[PW91] Mo4IrPt3 (space group Pmm2), -0.75% biaxial strain in the (001) plane: density of states within about 0.2 eV of the Fermi energy = 0.576 states/eV per atom
[rev-vdW-DF2] Ge2Ga2Te5 (space group P-3m1), -2.4% biaxial strain in the (0001) plane: mean in-plane stress (negative in compression) = -1.980 GPa
[PBEsol] Zn3GeO4 (space group #8), 4 GPa (remark: doubtful): unit cell dimension a = 5.500 Å, mean nearest-neighbour distance = 1.929 Å, shortest O–neighbor distance in the first coordination shell = 1.886 Å, longest O–neighbour distance in the first coordination sphere = 2.139 Å
[PET-OMat-S+D3(BJ) (machine-learned potential)] SrAlGeH (space group P3m1): G_H = 44.13 GPa, E_Hill = 103.5 GPa, single-crystal elastic constant C11 = 142.9 GPa, single-crystal elastic constant C12 = 35.45 GPa, single-crystal elastic constant C13 = 23.90 GPa, single-crystal elastic constant C33 = 62.73 GPa
[PBE] Si3CO8 (space group #5): avg. NN distance at the C site (4 neighbors) = 1.399 Å
[PET-OMat-S (machine-learned potential)] ordered Sn0.25Ge0.125Si0.625 (space group #160) (remark: without LO-TO splitting): highest phonon wavenumber at q = 0 (without LO–TO splitting) = 452 cm-1
[rSCAN] TaSbO5 (space group #6): conduction-band effective mass = 0.50 mₑ
[PET-OMat-S (machine-learned potential)] Ge2SiN4 (space group R3m), +1.5% biaxial strain in the (0001) plane: strain energy per atom = 7.957 meV per atom, mean in-plane stress (negative in compression) = 8.450 GPa